DFT-PBEsol predicts that a neutral Mn vacancy (4-fold site) in Mn4SnO8 (C2/m) (26-atom cell) (remark: not the ground state) has a net spin magnetization integrated over the cell of 25 μB and a highest spin magnetic moment among all atomic sites of 3.517 μB.
DFT (r2SCAN) predicts that a neutral Sr self-interstitial (Sr<sub>i</sub>) in Sr<sub>3</sub>MoO<sub>6</sub> (#148) (40-atom supercell) has a net spin magnetization integrated over the cell of 2 μB and a highest spin magnetic moment among all atomic sites of 0.546 μB.
vdW-DF-cx gives Sb substituting for S (SbS) (site 3 of 3) in Ca<sub>6</sub>S<sub>5</sub> (#12) (1 of 15 replaced) a net spin magnetization integrated over the cell of 1 μB and a highest spin magnetic moment among all atomic sites of 0.050 μB.
DFT (r2SCAN) predicts that Ge substituting for Ga (GeGa) in SrGa<sub>2</sub>B<sub>2</sub>O<sub>7</sub> (#155) (12.5% Ge doping) has a net spin magnetization integrated over the cell of 1 μB and a highest spin magnetic moment among all atomic sites of 0.161 μB.
r²SCAN+rVV10 predicts that As substituting for S (AsS) in Ag<sub>2</sub>MnGeS<sub>4</sub> (#82) (1 of 16 replaced) has a net spin magnetization integrated over the cell of 1 μB and a highest spin magnetic moment among all atomic sites of 4.274 μB.
DD-r²SCANH gives Pd substituting for Ca (PdCa) in cubic calcium metasilicate perovskite (#221) (1 of 8 replaced) a net spin magnetization integrated over the cell of 2 μB and a highest spin magnetic moment among all atomic sites of 1.623 μB.
N12 gives Mn substituting for Cu in BaMgCu2 (P63/mmc) (1 in 16) (remark: doubtful) a net spin magnetization integrated over the cell of 3.592 μB.
DFT (r2SCAN) predicts that Sr substituting for K (SrK) (site 2 of 2) in K<sub>2</sub>PbHgCl<sub>6</sub> (#146) (1 of 6 replaced) has a net spin magnetization integrated over the cell of 1 μB and a highest spin magnetic moment among all atomic sites of 0.430 μB.
r²SCAN+rVV10 predicts that Sn substituting for Co (SnCo) in La<sub>2</sub>FeCoO<sub>6</sub> (#148) (1 of 4 replaced) (remark: doubtful) has a net spin magnetization integrated over the cell of 19 μB.
DFT (r2SCAN) gives a neutral vacancy on the Ga sublattice (VGa) (site 5 of 5) in InGa<sub>5</sub>Sb<sub>6</sub> (#156) (36-atom supercell) (remark: doubtful: the moment doesn't fit the electron count, so bands are partly filled on this k-mesh) a net spin magnetization integrated over the cell of 0.586 μB and a highest spin magnetic moment among all atomic sites of 0.074 μB.
SOGGA predicts that N substituting for S (NS) in CaPd<sub>3</sub>S<sub>4</sub> (#223) (1 of 16 replaced) (remark: doubtful: the moment doesn't fit the electron count, so bands are partly filled on this k-mesh) has a net spin magnetization integrated over the cell of 0.852 μB and a highest spin magnetic moment among all atomic sites of 0.322 μB.
DFT-PBEsol predicts that Co substituting for Ag in LaAgCdP2 (P3m1) (1 in 9) has a net spin magnetization integrated over the cell of 2 μB and a highest spin magnetic moment among all atomic sites of 1.569 μB.